Calculated properties

crystal  symmetry  case  theory  remark  result
Rb2ZrBr6  Fm-3m, cubic  using the Rb2ZrCl6 cell parameters  RS-DDH  -  computed energy band gap 4.47 eV
Y2PdAg  P4/mmm, tetragonal  -  r2SCAN  doubtful  average Fermi velocity 5.200 10⁵ m/s
Ti2HfSn  Cmcm, orthorhombic  -  r2SCAN+SOC  -  cell volume per atom 19.0 Å³/atom
Au2Sb  P63/mmc  -  PBEsol  -  N(E) within ~0.2 eV of EF 0.343 states/eV per atom; isotropically averaged Drude plasma energy 6.640 eV; bare in-plane plasma frequency ωp,ab 6.976 eV; Drude plasma energy ħω_p along the c axis 5.911 eV; orientation-averaged ρλ product 11.90 10⁻¹⁶ Ω m²; in-plane ρ0 × λ (⊥ c) 11.07 10⁻¹⁶ Ω m²
AlTe  R-3m  +0.75% biaxial strain in the (0001) plane  evGW0@r2SCAN  -  computed energy band gap 1.79 eV
CdHf3N4  Pm-3m, cubic  -  HSE12s  -  ν (Hill average) 0.252; polycrystalline longitudinal sound velocity 6.170 km s⁻¹; polycrystalline transverse sound velocity 3.551 km s⁻¹; Debye temperature (elastic) 514.8 K
Zr3RuCd2  P4/mmm  -  PET-OMat-S (machine-learned potential)  -  E_f -0.26 eV per atom
YTeBr  Pmmn  +1% biaxial strain in the (001) plane  DD-RSH-CAM  -  computed lowest direct band-gap energy E_dir 2.799 eV
CuO  P42/mmc, tetragonal  uniaxial strain ε = +1.2% along [001]  r2SCAN  -  in-plane ρ0 × λ (⊥ c) 16.18 10⁻¹⁶ Ω m²; ρ0λ along c 8.009 10⁻¹⁶ Ω m²; strain energy per atom 1.238 meV atom⁻¹; longitudinal stress in uniaxial tension (+) or compression (−) 3.142 GPa
Al2GaBAs4  Pmm2  -  GFN1-xTB (tight binding)  -  polycrystalline transverse sound velocity 2.822 km s⁻¹; Debye temperature (elastic) 346.9 K
Sc2Br4ICl  Cm, monoclinic  -  rVV10  -  min. optical phonon freq. at Γ (imag. as negative) 49.62 cm^-1
LuZrPd2Sb2  P-3m1, trigonal  -  r2SCAN  -  min. optical phonon freq. at Γ (imag. as negative) -66.73 cm^-1